Task: estimate the ωB97M-V//ωB97X-D3(BJ) result for the unimolecular decomposition of the free HfCl₃(NC₄H₈) cation to Cl + HfCl₂(NC₄H₈)⁺ (ligand: pyrrolidino) (remark: not checked against measurements).
Answer: energy change on dissociation at 0 K 3.78 eV

Task: estimate the r2SCAN+rVV10 result for the reaction O-H* + SiMe3(NMe2) → O-SiMe3* + HNMe2 (first ligand exchange) on 4H-SiC(0001), with one OH on each top Si atom (0.98 nm² simulation cell) (remark: on the hexagonally stacked one of this polytype's two terraces).
Answer: transition-state interatomic distance of the H–N bond made in the reaction 1.02 angstrom, transition-state interatomic distance of the Si–O bond made in the reaction 1.83 angstrom, R(O-H) in the transition-state geometry, bond broken 2.38 angstrom, R(Si-N) in the transition-state geometry, bond broken 2.19 angstrom and lower limit of the transition-state imaginary frequency 75 cm⁻¹

Q: What does rev-vdW-DF2 give for SiF₂ adsorbed on the Si-terminated CoSi₂(111) surface (remark: this method missed its lab check)?
A: The ΔE_ads (negative for stable adsorption) is -2.01 eV and the formation energy (gas-phase references: HF, SiH₄, H₂) is -3.10 eV.

Task: estimate the ωB97M(2)//PBE0-D3(BJ) result for the gas-phase reaction SiMe3Cl + H2O → SiMe2Cl(OH) + CH4 (remark: not checked against measurements; the barrier from the reactants' complex may be much higher).
Answer: single-step enthalpy barrier at 298 K from separated reactants 189.4 kJ mol⁻¹

Q: What does scalar-relativistic r2SCAN give for a free pair of neutral molybdenum and lutetium atoms (lowest-lying electronic state obtained)?
A: The E(next) − E(lowest) for the electron configurations found at R = 0.35 Å is 0.10 eV, the E(next) − E(lowest) for the electron configurations found at R = 0.4 Å is 0.88 eV, the E(next) − E(lowest) for the electron configurations found at R = 0.8 Å is 0.72 eV, the E(next) − E(lowest) for the electron configurations found at R = 1.2 Å is 0.68 eV, the E(next) − E(lowest) for the electron configurations found at R = 1.4 Å is 0.59 eV and the E(next) − E(lowest) for the electron configurations found at R = 1.6 Å is 0.48 eV.

Task: estimate the r2SCAN on r2SCAN+rVV10 geometries result for a Zr atom (bonded to 4 Cl, and to 2 O of the surface) of intact adsorbed ZrCl4 on α-quartz SiO2(0001) with 9.7 geminal silanols per nm² (coverage 0.70 per nm²).
Answer: Bader charge on Zr in the ground state 2.45 e, net Bader charge of the core-ionized zirconium atom, core-hole charge included 2.40 e and increase in the adsorbate's Bader electron population with the core hole (an overestimate of the charge transfer) 0.18

Q: What does HSE06 ΔSCF on r2SCAN+rVV10 geometries give for a Mo atom (in ClMoO2; bonded to 2 O and Cl, and to O of the surface) of the adsorbed product of the step MoO2Cl2 → MoO2Cl* + Cl* on bare, unpassivated (101) surface of the anatase polymorph of TiO₂ (areal coverage of 0.86 per square nanometer) (remark: its lab check passed, but had no case like this; its calibration, in a metal, may not carry over; the product may have lower forms; less sure, as electrons probably drifted into a level that the hole pulls down; functionals disagree widely; less sure for a transition metal in a compound)?
A: The Mo 3d5/2 binding energy (referenced to the vacuum level of the adsorbate-free surface, calibrated to one measured line) is 238.91 eV.

Task: estimate the scalar-relativistic PBE0 result for a free pair of neutral chlorine and lead atoms (state: lowest found, energy reference: free atoms) (remark: not checked against measurements).
Answer: potential energy of interaction with the atoms 0.3 Å apart 8131.7 eV, potential energy of interaction with the atoms 0.35 Å apart 5493.8 eV, potential energy of interaction with the atoms 0.4 Å apart 3823.6 eV, potential energy of interaction with the atoms 0.45 Å apart 2724.1 eV, potential energy of interaction with the atoms 0.5 Å apart 1989.7 eV and potential energy of interaction with the atoms 0.6 Å apart 1136.5 eV